| Compound | Space group | System | Method | Enthalpy of formation [eV atom⁻¹] | experiment |
|---|---|---|---|---|---|
| RuGa2O5 | C2/c, No. 15 | - | r2SCAN meta-GGA | -1.69 | - |
| Hf3Te7 | P-3, No. 147 | - | rev-vdW-DF2 | -0.65 | - |
| V4Si | R32, No. 155 | - | r2SCAN meta-GGA | -0.42 | - |
| Hf3BC2 | Cmcm, No. 63 | - | revTPSS | -0.99 | - |
| InAl3O6 | P21/c | - | r2SCAN meta-GGA | -2.88 | - |
| RhZnLa2Se6 | P-1, No. 2 | - | r2SCAN+rVV10 | -1.44 | - |
| Ni2Co | P-3m1, No. 164 | - | r2SCAN meta-GGA | 0.00 | - |
| Ta4B3 | Cmcm, No. 63 | - | r2SCAN meta-GGA | -0.62 | - |
| MoZr3N5 | C2/m, No. 12 | - | r2SCAN meta-GGA | -1.48 | - |
| CaCu3Tc4O12 | Im-3 | - | r2SCAN+U+rVV10 | -1.68 | - |
| ZrTa2O7 | Pnma | - | r2SCAN+rVV10 | -3.28 | - |
| NiCoB | P4/mbm, No. 127 | - | r2SCAN meta-GGA | -0.22 | - |
| NbLi4O5 | P1, No. 1 | - | r2SCAN meta-GGA | -2.35 | - |
| Bi2FePdO6 | P-1 | - | r2SCAN+U+rVV10 | -1.26 | - |
| ScNi2ErO5 | P-1, No. 2 | - | HSE06 hybrid DFT | -2.71 | - |
| Co5SiP2 | P4/nmm, No. 129 | - | r2SCAN+rVV10 | -0.42 | - |
| W3Ge2 | P4/mbm, No. 127 | - | r2SCAN meta-GGA | 0.48 | - |
| V2BaSb2 | Pnma, No. 62 | - | r2SCAN meta-GGA | -0.49 | - |
| Be2ScB12 | Fm-3m, No. 225 | - | r2SCAN meta-GGA | 0.08 | - |
| Cu2MoTe5 | P-1 | - | r2SCAN+rVV10 | -0.10 | - |
| gallia | Pnma, No. 62 | ISPIN = 1 | r2SCAN+rVV10 | -2.06 | Ga2O3 (C2/m): formation enthalpy = -1105 kJ/mol |
| TiInPrBaO6 | Pc, No. 7 | - | r2SCAN meta-GGA | -3.06 | - |
| Al4ZnFeMn9B10 | Amm2, No. 38 | - | r2SCAN meta-GGA | -0.36 | - |
| Cu2NiO4 | C2/c | - | r2SCAN+U | -0.68 | - |